First-principles data

SiO₂(101) (α-cristobalite, 4.9 single silanols/nm²), band of the Si-O stretch of O bonded to Hf and Si (mixed with the Hf-O stretch of O bonded to Hf and Si; one mode per cell) at the reacting site before the step O-HfCl3* + HCOOH → O-HfCl2(O2CH)* + HCl (earlier: HfCl4 binds at O-H and loses Cl as HCl), 1.6 nm² surface cell by rev-vdW-DF2 (remark: not checked against measurements) => infrared intensity (per cell, field normal to the surface) 370 km/mol